Computed values

When an ordered alloy with Al substituting for 1 of 6 Ga atoms in gallium(III) nitride (GaN) (P63mc) (wurtzite, charge-neutral Ga5AlN6 supercell, space group P31m, (10-10)[-12-10] shear, other stress components relaxed) is calculated with RPBE, the Cauchy shear stress τ under 1.4% shear deformation is 1.47 GPa, the Cauchy shear stress τ under 3.5% shear deformation is 3.66 GPa, the Cauchy shear stress τ under 7% shear deformation is 7.17 GPa, the Cauchy shear stress τ under 10.5% shear deformation is 10.4 GPa, the Cauchy shear stress τ under 14% shear deformation is 13.2 GPa and the Cauchy shear stress τ under 17.5% shear deformation is 15.6 GPa.